Computed values

In3AlSb4 (space group P-43m) by GGA-PBEsol → frequency of the lowest Γ-point optical mode (negative values denote imaginary frequencies) 35.74 cm⁻¹, mean κ_lat (T = 300 K) 10.87 W/(m·K), directionally averaged lattice thermal conductivity at 300 K without isotope scattering 10.93 W/(m·K)
Ca4Mg2SSe5 (space group C2/m) by WC (remark: doubtful: it includes the strain energy of another functional's geometry) → ΔE_mix vs. C2/m Mg6SSe5 and C2/m Ca6SSe5 25.81 meV per atom
SrSnWO6 (space group P312) by r²SCAN → ρ_calc 6.186 g cm⁻³, average nearest-neighbour interatomic distance 2.013 Å, a-axis lattice constant 5.340 Å, cell length c 5.284 Å, mean bond length between the W site and its 6 nearest neighbours 1.927 Å
CrNi2Ag (space group P4/mmm) by GGA-PBEsol → average volume per atom 12 Å3/atom
Rb2PbI4 (space group C2/m) by MACE-MPA-0 (machine-learned potential) (remark: without LO-TO splitting) → ω_max(Γ) 91 cm⁻¹
RuGa2 (space group Fddd), at 3 GPa by GGA-PBEsol (remark: without LO-TO splitting) → ω_max(Γ) 306 cm⁻¹
Cs2ThCl4I2 (space group C2/m) by SevenNet-0+D3(BJ) (machine-learned potential) → maximum zone-centre phonon frequency ω_max of the modelled cell 283.5 cm⁻¹
InAl3P3As (space group Pm), in the unit cell of GaAl3P3As by r²SCAN → calculated E_gap 1.7 eV